Crystal & Symmetry & Case & Functional & Remark & Result \\
\hline
VOF3 (vanadium trifluoride oxide) & P21/c, no. 14 & holes & r2SCAN with spin–orbit coupling & The holes are so heavy that they may hop rather than move in bands, which the calculation assumes & highest power factor over relaxation time (300 K) 6.4 ×10¹⁰ W/(m K² s); highest power factor over relaxation time (600 K) 5.8 ×10¹⁰ W/(m K² s); highest power factor over relaxation time (900 K) 5.4 ×10¹⁰ W/(m K² s) \\
LaBiOSe2 & P4/nmm, no. 129 & holes & HSE06 with spin–orbit coupling & - & highest power factor over relaxation time (with a coefficient of at least 100 microvolt per K, 300 K) 15 ×10¹⁰ W/(m K² s); highest power factor over relaxation time (with a coefficient of at least 100 microvolt per K, 600 K) 25 ×10¹⁰ W/(m K² s) \\
BaO2 & Cmce & holes & HSE06 with spin–orbit coupling & The holes are so heavy that they may hop rather than move in bands, which the calculation assumes & highest power factor over relaxation time (300 K) 6.5 ×10¹⁰ W/(m K² s); highest power factor over relaxation time (600 K) 7.4 ×10¹⁰ W/(m K² s); highest power factor over relaxation time (900 K) 8.4 ×10¹⁰ W/(m K² s) \\
KHgAs (potassium mercury arsenide) & P63/mmc, no. 194 & electrons & r2SCAN with spin–orbit coupling & The undoped crystal's own electrons and holes change the coefficient by 10 μV/K or more up to 10¹⁹ per cm³ at 300 K, up to 10¹⁹ at 600 K and up to 10²⁰ at 900 K, and the second set's often at heavier doping and lower temperature too. Those values hang on the gap, and on giving electrons and holes the same relaxation time. r2SCAN usually makes a gap too narrow. HSE06 gives these bands a gap of 0.18 eV & highest power factor over relaxation time (with a coefficient of at least 100 microvolt per K, 300 K) 5.1 ×10¹⁰ W/(m K² s); highest power factor over relaxation time (with a coefficient of at least 100 microvolt per K, 600 K) 15 ×10¹⁰ W/(m K² s); highest power factor over relaxation time (with a coefficient of at least 100 microvolt per K, 900 K) 20 ×10¹⁰ W/(m K² s) \\
Pd5InAs (palladium indium arsenide) & P4/mmm, no. 123 & electrons & r2SCAN with spin–orbit coupling & The undoped crystal's own electrons and holes change the coefficient by 10 μV/K or more up to 10²¹ per cm³ at 300 K, up to 10²¹ at 600 K and up to 10²¹ at 900 K, and the second set's often at heavier doping and lower temperature too. Those values hang on the overlap, and on giving electrons and holes the same relaxation time. r2SCAN can close a real gap & highest power factor over relaxation time (300 K) 0.12 ×10¹⁰ W/(m K² s); highest power factor over relaxation time (600 K) 0.93 ×10¹⁰ W/(m K² s); highest power factor over relaxation time (900 K) 2.8 ×10¹⁰ W/(m K² s) \\
TeF4 & P212121 & electrons & HSE06 with spin–orbit coupling & - & highest power factor over relaxation time (300 K) 13 ×10¹⁰ W/(m K² s); highest power factor over relaxation time (600 K) 26 ×10¹⁰ W/(m K² s); highest power factor over relaxation time (900 K) 30 ×10¹⁰ W/(m K² s) \\
HgZn3O4 (mercury zinc oxide) & Pmn21, no. 31 & electrons & r2SCAN with spin–orbit coupling & The undoped crystal's own electrons and holes change the coefficient by 10 μV/K or more up to 10¹⁸ per cm³ at 300 K, up to 10¹⁹ at 600 K and up to 10¹⁹ at 900 K, and the second set's often at heavier doping and lower temperature too. Those values hang on the gap, and on giving electrons and holes the same relaxation time. r2SCAN usually makes a gap too narrow. HSE06 gives these bands a gap of 1.22 eV & highest power factor over relaxation time (300 K) 0.82 ×10¹⁰ W/(m K² s); highest power factor over relaxation time (600 K) 2.8 ×10¹⁰ W/(m K² s); highest power factor over relaxation time (900 K) 6.0 ×10¹⁰ W/(m K² s) \\
Cd2As3I & C2/c, no. 15 & electrons & HSE06 with spin–orbit coupling & - & highest power factor over relaxation time (with a coefficient of at least 100 microvolt per K, 300 K) 4.8 ×10¹⁰ W/(m K² s); highest power factor over relaxation time (with a coefficient of at least 100 microvolt per K, 600 K) 18 ×10¹⁰ W/(m K² s) \\
RbTbS2 (rubidium terbium sulfide) & R-3m, no. 166 & holes & DFT-HSE06 & - & highest power factor over relaxation time (300 K) 11 ×10¹⁰ W/(m K² s); highest power factor over relaxation time (600 K) 24 ×10¹⁰ W/(m K² s); highest power factor over relaxation time (900 K) 43 ×10¹⁰ W/(m K² s) \\
Zn2GeSiAs4 & I-4 & electrons & HSE06 with spin–orbit coupling & - & highest power factor over relaxation time (300 K) 9.0 ×10¹⁰ W/(m K² s); highest power factor over relaxation time (600 K) 34 ×10¹⁰ W/(m K² s); highest power factor over relaxation time (900 K) 65 ×10¹⁰ W/(m K² s) \\
Cu2HgSiTe2Se2 & C2 & holes & HSE06 with spin–orbit coupling & - & highest power factor over relaxation time (with a coefficient of at least 100 microvolt per K, 300 K) 3.1 ×10¹⁰ W/(m K² s); highest power factor over relaxation time (with a coefficient of at least 100 microvolt per K, 600 K) 24 ×10¹⁰ W/(m K² s) \\
KH3PO3F & P21/c, no. 14 & holes & HSE06 with spin–orbit coupling & The holes are so heavy that they may hop rather than move in bands, which the calculation assumes & highest power factor over relaxation time (300 K) 3.1 ×10¹⁰ W/(m K² s); highest power factor over relaxation time (600 K) 2.0 ×10¹⁰ W/(m K² s); highest power factor over relaxation time (900 K) 1.7 ×10¹⁰ W/(m K² s) \\
Sc2GeSe4 & Fd-3m, no. 227 & electrons & r2SCAN with spin–orbit coupling & The undoped crystal's own electrons and holes change the coefficient by 10 μV/K or more up to 10¹⁸ per cm³ at 600 K and up to 10¹⁹ at 900 K, and the second set's often at heavier doping and lower temperature too. Those values, of which some even have their sign reversed, hang on the gap, and on giving electrons and holes the same relaxation time. r2SCAN usually makes a gap too narrow. HSE06 gives these bands a gap of 1.19 eV & highest power factor over relaxation time (300 K) 32 ×10¹⁰ W/(m K² s); highest power factor over relaxation time (600 K) 59 ×10¹⁰ W/(m K² s); highest power factor over relaxation time (900 K) 72 ×10¹⁰ W/(m K² s) \\
Ge4SiS6 & Cc, no. 9 & electrons & r2SCAN with spin–orbit coupling & - & highest power factor over relaxation time (300 K) 9.3 ×10¹⁰ W/(m K² s); highest power factor over relaxation time (600 K) 20 ×10¹⁰ W/(m K² s); highest power factor over relaxation time (900 K) 24 ×10¹⁰ W/(m K² s) \\
ErSeI & Pmmn, no. 59 & electrons & r2SCAN with spin–orbit coupling & - & highest power factor over relaxation time (300 K) 18 ×10¹⁰ W/(m K² s); highest power factor over relaxation time (600 K) 49 ×10¹⁰ W/(m K² s); highest power factor over relaxation time (900 K) 75 ×10¹⁰ W/(m K² s) \\
NaMgF3 (sodium magnesium trifluoride) & Cmcm, no. 63 & electrons & r2SCAN with spin–orbit coupling & - & highest power factor over relaxation time (300 K) 3.1 ×10¹⁰ W/(m K² s); highest power factor over relaxation time (600 K) 8.7 ×10¹⁰ W/(m K² s); highest power factor over relaxation time (900 K) 16 ×10¹⁰ W/(m K² s) \\